First-principles data

When substitutional vanadium on the Si site in sinoite (Si2N2O) (total magnetic moment 0 μB for q = +1 and 1 μB for q = 0) is calculated with HSE06, the transition level above valence band (+1/0) is 1.61 eV and the transition level below conduction band (+1/0) is 4.98 eV.

We ran r²SCAN on F on C's site in 3C-SiC (F-43m) (net spin 0 μB at charge +3 and 1 μB at charge +2) (remark: this method missed its lab check) and found that its transition level above valence band (+3/+2) is 0.67 eV and its transition level below conduction band (+3/+2) is 1.05 eV.

When interstitial Ni in amorphous Zn2SiO4 (cell average, taking the minimum-energy configuration from each cell) is calculated with DD-PBE0 on r2SCAN geometries (remark: not checked against measurements; a learned potential made the glass), the transition level above valence band (+3/+2) is 0.91 eV, the transition level above valence band (+2/+1) is 4.28 eV and the transition level above valence band (+1/-1) is 4.52 eV.

We ran G₀W₀@r2SCAN + r2SCAN relaxation energies on substitutional Pb on the Zr site in ZrSiO4 (I41/amd) (remark: spin-orbit coupling matters here, and is left out; may be too deep; a charge may not be stable; the host's gap may be too narrow; not converged with the cell's size; not checked against measurements) and found that its transition level above valence band (0/-1) is 3.66 eV and its transition level above valence band (-1/-2) is 3.67 eV.

When S on O's site next to Ta on Hf's site in monoclinic HfO2 (P21/c) (in its lowest form at each charge) is calculated with DD-r2SCAN (remark: its two charges lie on unlike sites or axes; not checked against measurements), the transition level above valence band (+1/0) is 4.74 eV, the pressure coefficient of the transition level's height above the valence band (+1/0) is 17 meV/GPa and the pressure coefficient of the transition level's depth below the conduction band (+1/0) is -9 meV/GPa.

We ran DD-RSH-CAM on Cu on Ti's site in tetragonal BaTiO3 (P4mm) (remark: the perfect host is probably unstable at 0 K; not converged with the cell's size; less sure for a partly filled d or f shell; set by a bond between the host's own atoms, which hardly bind the guest; this method missed its lab check) and found that its transition level above valence band (+1/0) is 0.92 eV and its transition level below conduction band (+1/0) is 3.39 eV.

We ran r2SCAN with HSE06 band edges on substitutional Si on the O site in MgZnO2 (Pmc21) (ordered alloy, 2a site coordinated by 2 Mg and 2 Zn at an average distance of 1.98 Å) (remark: an unsure finite-size correction; a charge may not be stable; the host's gap may be too narrow; the carriers probably lie mostly on the host's atoms) and found that its transition level above valence band (+4/+3) is 2.51 eV and its transition level below conduction band (+4/+3) is 1.35 eV.

When Nb on W's site beside C on Se's site in free-standing monolayer 2H-WSe2 is calculated with dielectric-dependent range-separated hybrid r2SCAN (remark: a charge is only barely stable; such values missed their lab check), the transition level above valence band (-1/-2) is 2.44 eV, the transition level below conduction band (-1/-2) is 0.14 eV and the transition level relative to the vacuum level (-1/-2) is -3.33 eV.

We ran r²SCAN on the complex formed by substitutional Zr on the Al site and substitutional N on the O site in corundum (Al2O3) (lowest-energy configuration for each charge state) (remark: its two charges lie on unlike sites or axes; not checked against measurements) and found that its transition level above valence band (0/-1) is 6.19 eV, its pressure coefficient of the transition level's height above the valence band (0/-1) is 18 meV/GPa and its pressure coefficient of the transition level's depth below the conduction band (0/-1) is 32 meV/GPa.

We ran r²SCAN on the complex formed by an interstitial H atom and substitutional O on the N site in β-Si3N4 (P63/m) (3-fold Si-coordinated N site, mean distance 1.73 Å, total magnetic moment 0 μB for q = +2 and 1 μB for q = +1) (remark: one charge is never the lowest (negative U); the pair isn't bound at some charges; this method missed its lab check) and found that its transition level above valence band (+2/+1) is 3.42 eV and its transition level below conduction band (+2/+1) is 1.57 eV.

When Mg on C's site next to interstitial H in C (Fd-3m) (in its lowest form at each charge) is calculated with HSE06, the transition level above valence band (0/-1) is 2.04 eV, the pressure coefficient of the transition level's height above the valence band (0/-1) is 1 meV/GPa and the pressure coefficient of the transition level's depth below the conduction band (0/-1) is 4 meV/GPa.

When the complex formed by substitutional Y on the Al site and substitutional Mg on the Al site in AlN (lowest-energy configuration for each charge state) is calculated with HSE06 (remark: not checked against measurements), the transition level above valence band (0/-1) is 0.96 eV, the pressure coefficient of the transition level's height above the valence band (0/-1) is 6 meV/GPa and the pressure coefficient of the transition level's depth below the conduction band (0/-1) is 38 meV/GPa.